Computed values

silylated SiO2 (α-cristobalite, (101) face) with 2.4 –OSi(CH₃)₃ and 2.4 residual OH per nm², F atom (bonded to Si of the surface) of reacted SF4 (split into CH3F3S (with CH3 from the slab, with no bond to the surface) and F (on Si)), coverage = 0.61/nm2 by r2SCAN on r2SCAN+rVV10 geometries (remark: one of several forms of this termination; other products may be lower) -> initial-state Bader charge of F (no core hole) -0.86 e, final-state Bader charge of F, including the core-hole charge -0.04 e, increase in the adsorbate's Bader electron population with the core hole (an overestimate of the charge transfer) 0.15
the aqueous cleavage of the Zn-S bond of Zn(OH)(H2O)2-SH (a cluster model of ZnS) by acid hydrolysis with H3O⁺, 3 further explicit waters, etchant at 1 mol/L, hydrolysis by ωB97M-V/C-PCM//B3LYP-D4 (remark: this method missed its lab check; the change with temperature is unreliable; the metal has fewer neighbors than in many solids, so may react far more easily than its film; the metal may hold too few waters; ωB97M-V's barriers on metals are below measured ones) -> log10 of the Eyring rate constant per bond (s⁻¹) at 80 °C and 1 M etchant 4.4, log10 of the Eyring rate constant per bond (s⁻¹) at 160 °C and 1 M etchant 6.0
film of Hf0.5Zr0.5O2 on SiO2-covered Si(001), interstitial H (charge +1; 1.0 Å into the amorphous Hf0.5Zr0.5O2 from the SiO2/Hf0.5Zr0.5O2 interface nearest the channel's lower face; nearest its centre are H at 0.0 Å, O at 1.0 Å and Si at 2.2 Å) in a stack by PBEsol on HSE06 geometries (remark: atoms' shifts narrowly missed their lab check; one small model of the interface) -> initial-state contribution to the defect-induced O 1s binding-energy shift of an atom 3.3 Å from the defect's center 0.64 eV, initial-state contribution to the defect-induced Hf 4f binding-energy shift of an atom 3.5 Å from the defect's center 0.19 eV, initial-state contribution to the defect-induced O 1s binding-energy shift of an atom 3.5 Å from the defect's center 0.20 eV, initial-state contribution to the defect-induced Zr 3d binding-energy shift of an atom 3.5 Å from the defect's center 0.12 eV
amorphous mixed oxide of indium, gallium and zinc in the atomic proportions 2:3:1, O atom (bonded to 2 In and 1 Zn; 3.01 Å from the defect) at an O vacancy holding one H (charge +1; as H on metal; the missing O was bonded to 1 In, 2 Ga and 1 Zn; nearest metals Ga at 1.8 Å, Zn at 2.2 Å, In at 2.4 Å, Ga at 3.1 Å and Zn at 3.5 Å) by LAK on r2SCAN geometries (remark: such values missed their lab check; a learned potential made the glass; includes a lasting rearrangement of the glass) -> ¹⁷O QCC (C_Q) 4.88 MHz